DFT results

At the HSE06@PBE level, Na₄ZrCO₆ (space group C2) shows a calculated electronic band gap of 5.0 eV.
At the r2SCAN+SOC level, the Ag₃In (11-20) surface (space group P-6m2) (4.6 Å thin film) (remark: doubtful: it includes the strain energy of another functional's geometry) shows a surface energy of 0.8 J/m^2.
At the GFN1-xTB (tight binding) level, a phosphorus dopant on a sulfur site (PS) in WS₂ (space group P6₃/mmc) (on 1 of 16 sublattice sites) shows a calculated largest spacing between adjacent energy levels near the Fermi level of 0.961 eV and a calculated highest occupied to lowest unoccupied eigenvalue gap of 0.000 eV. Experimentally, undoped WS2 (P63/mmc) has a band gap of 1.4 eV (indirect, bulk).
At the DFT (LDA) level, a neutral Al-on-Ga antisite (next to 4 N) in Ga2Al2N3P (space group Pmm2) (32-atom cell) shows a density of states N(E) averaged over approximately EF ± 0.4 eV of 0.048 states/eV per atom.
According to HSE06@PBE, the wurtzite AlP (10-10) surface (10.0 Å thin film) has a conduction band minimum below the vacuum level of 3.5 eV.
At the r2SCAN+rVV10 level, a 2D slab of VS₂ (space group P-3m1) (number of layers: 1) shows a ΔEf of -1.0 eV/atom.
According to DFT (r2SCAN), neutral interstitial boron (Bᵢ) in MnS (space group R-3m) (28-atom host supercell, Mn-rich regime) (remark: doubtful: it includes the strain energy of another functional's geometry) has a ΔEf of 4.8 eV.
At the rSCAN level, MgZnSSe (space group P3m1) shows a calculated electronic band gap of 2.6 eV.
At the rev-vdW-DF2 level, a 2D slab of 1T-SnSe₂ (space group P-3m1) (number of layers: 1) shows a ΔEf of -0.3 eV/atom.
According to hybrid DFT (HSE06), the (100) surface of Li3PSe4 (space group I-42m) (6.0 Å film) has a calculated minimum direct band gap of 2.897 eV.
According to r2SCAN0, Sr2TeS (space group P4/mmm) has a calculated electronic band gap of 3.6 eV.
According to PBEsol+D3(BJ), In₃GaSe₂S₂ (space group P3m1) (remark: doubtful: it includes the strain energy of another functional's geometry) has a ΔEf of -0.5 eV/atom.
At the DFT (LDA) level, the neutral sulfur self-interstitial (Sᵢ) in TiMo₃S₈ (space group P-6m2) (periodic cell with 36 atoms) shows a density of states N(E) averaged over approximately EF ± 0.4 eV of 0.173 states/eV per atom.
According to HSE06@PBE, AlNbO₄ (space group Cmc2₁) has a calculated electronic band gap of 5.0 eV.
According to DFT-PBE, a zinc dopant on an aluminum site (ZnAl) in FeAl (space group Pm-3m) (on 1 of 16 sublattice sites) has an a-axis lattice constant of 2.886 angstrom, an average distance from the dopant site to its 8 nearest neighbors of 2.464 angstrom and a ΔV/V (per-atom volumes) of 0.353 %.
At the DFT-PBEsol level, the rock-salt HfN (001) surface (space group Fm-3m) (6.7 Å thin film) shows a density of states N(E) averaged over approximately EF ± 0.2 eV of 0.317 states/eV per atom.
At the DFT-PBEsol level, the Co₂AgCu₂ (001) surface (space group C2/m) (4.3 Å thin film) shows a mean distance to the closest neighbouring atom of 2.434 angstrom, a film thickness t from the outermost nuclear positions of 3.148 angstrom and a shortest nearest-neighbor distance of 2.407 angstrom.
At the DFT-PBEsol level, the Ta₃MoCo₂ (110) surface (space group Fmm2) (8.5 Å thin film) shows a vacuum work function of 4.4 eV.
At the SevenNet-l3i5 (machine-learned potential) level, the CoB (010) surface (space group Cmcm) (10.7 Å thin film) shows a surface energy of 2.4 J/m^2.
At the RPBE level, the Ta₂O₅ (010) surface (space group Pmmn) (19.5 Å thin film) shows a conduction band minimum below the vacuum level of 4.7 eV. In the lab, Ta2O5 (phase not stated) shows an electron affinity of 3.3 eV.
According to PBE+D3(BJ), a neutral tin vacancy defect (VSn) in Sn₂GeSe₆ (space group C2/m) (periodic cell with 27 atoms) has a calculated highest occupied to lowest unoccupied eigenvalue gap of 0.141 eV.
At the DFT-PBEsol level, Zn substituting for Al (next to 4 As) in Ga2Al2SbAs3 (space group C2) (1 in 12) shows an a-axis lattice constant of 8.195 angstrom, a lattice parameter b of 11.60 angstrom, a c lattice constant of 4.066 angstrom, an average distance from the dopant site to its 4 nearest neighbors of 2.475 angstrom and a ΔV/V (per-atom volumes) of -0.308 %.
According to DFT-PBE, ScAl2InO6 (space group R3) has an electron effective mass m* of 0.42 m_0.
At the PBE+D3(BJ) level, Sb substituting for Sn in 2H-SnS2 (space group P-3m1) (1 in 9) shows a substitution energy of 1.1 eV.